Computed values

When monoclinic Na8O12SnTi3 in No. 5 is calculated with DFT (PBEsol), the min. Na–1NN distance is 2.229 angstrom and the first-shell Na bond distance (max.) is 2.566 angstrom.